Simulation summary

(110) orthorhombic AsCl<sub>4</sub>Cs<sub>10</sub>S<sub>8</sub>Sb surface (space group Imm2, No. 44) by r2SCAN meta-GGA -> surface energy σ 0.19 J/m^2
trigonal KLa<sub>2</sub>Te<sub>3</sub> (space group P-3m1, No. 164) by r2SCAN+rVV10 -> area fraction of {0001} facets in the Wulff shape 9.6 %
triclinic F<sub>48</sub>GaRu<sub>8</sub>Sr<sub>7</sub> (space group P1, No. 1) by r2SCAN meta-GGA -> atomic volume 13.5 Å³/atom
orthorhombic Cu<sub>2</sub>GeSe<sub>4</sub>Sr (space group Ama2, No. 40) by r2SCAN+rVV10 -> shear modulus μ 26 GPa, modulus of elasticity in tension 67 GPa
trigonal Cu<sub>2</sub>PbS<sub>4</sub>Si (space group P3<sub>2</sub>21, No. 154) by an optimally tuned hybrid (PBE-based) -> tuned short-range Hartree–Fock exchange fraction 26.6 %, spatial spread of the Wannier orbital on which the hybrid functional is tuned 0.75 Å²
Fe14AlSi (space group P4/mmm) by r2SCAN meta-GGA -> calculated energy band gap 0.00 eV
L10 GaTi (space group P4/mmm, No. 123) by r2SCAN meta-GGA -> ρ 6.33 g cm⁻³, cohesive energy per atom 4.29 eV per atom, Fermi-level density of states 0.611 per eV per atom
tetragonal Mo<sub>3</sub>Si<sub>4</sub> (space group I4/mmm, No. 139), point defect S<sub>i</sub> by r2SCAN meta-GGA (remark: with the framework broken) -> single-atom sulfur binding energy in the host -4.22 eV
CsGdBeTe3 (space group Cmcm) by r2SCAN meta-GGA -> total magnetic moment per atom 0.00 μ_B/atom
(001) tetragonal AgInTe<sub>3</sub>Zn surface (space group I-42d, No. 122) by r2SCAN+rVV10 -> surface energy σ 0.46 J/m^2
rhombohedral Si<sub>19</sub>Te<sub>8</sub> (space group R3c, No. 161), point defect N<sub>Si</sub> by the study of a defect (r2SCAN, against HSE06's band edges) -> defect formation energy for a midgap Fermi level, minimized over the allowed atomic chemical potentials 3.23 eV
(111) cubic CrGa<sub>4</sub> surface (space group Im-3m, No. 229), spin-unpolarized by r2SCAN meta-GGA -> E<sub>vac</sub> − E<sub>F</sub> 4.35 eV